Calculated properties

Task: estimate the DFT-r2SCAN result for orthorhombic ScCu$_{5}$Ga$_{7}$ (space group Imm2).
Answer: ρ 7.58 g/cc, ΔE vs. competing phases 31 meV/atom, cohesive energy 3.56 eV/atom and electronic density of states at the Fermi level N(E$_{F}$) 0.24 per eV per atom